Computed values

Task: estimate the r2SCAN-L result for a neutral selenium-site vacancy (V_Se) (site 1 of 5) in Ti₄HfSe₅Te₅ (P3m1, #156) (45 atoms per supercell, pure elements as reference) (remark: doubtful: it includes the strain energy of another functional's geometry).
Answer: formation enthalpy 2.7 eV

Task: estimate the DFT-HSE06 result for a neutral indium-site vacancy (V_In) in InScTe₂ (R3m, #160) (28 atoms per supercell, pure elements as reference) (remark: doubtful: it includes the strain energy of another functional's geometry).
Answer: formation enthalpy 0.2 eV

Task: estimate the DFT-r2SCAN result for a neutral iron-site vacancy (V_Fe) (site 2 of 2) in Fe₃LaBa₂O₉ (P-3m1, #164) (45 atoms per supercell, pure elements as reference).
Answer: formation enthalpy 4.2 eV

Task: estimate the DFT-HSE06 result for a neutral Al vacancy in Ni3CuAl2 (Cmmm) (36-atom cell, from the pure elements) (remark: doubtful: it includes the strain energy of another functional's geometry).
Answer: formation enthalpy 2.8 eV

Task: estimate the DFT-r2SCAN result for neutral antisite hafnium on the zirconium sublattice (Hf_Zr) (site 4 of 5) in NbZr₅HfN₇ (R3m, #160) (42 atoms per supercell, pure elements as reference).
Answer: formation enthalpy 0.1 eV

Task: estimate the DFT-r2SCAN result for a neutral Ni vacancy in HNiOF (R3m) (28-atom cell, from the pure elements).
Answer: formation enthalpy 4.3 eV

Task: estimate the DFT-HSE06 result for neutral antisite silver on the gold sublattice (Ag_Au) (site 1 of 3) in Ga₃AgAu₄Sr₂ (C222, #21) (30 atoms per supercell, pure elements as reference) (remark: doubtful: it includes the strain energy of another functional's geometry).
Answer: formation enthalpy 0.6 eV

Q: What does DFT-PBEsol give for neutral antisite aluminum on the lanthanum sublattice (Al_La) in Al₃Pd₄La₂Si (P-4m2, #115) (30 atoms per supercell, pure elements as reference)?
A: The formation enthalpy is 2.9 eV.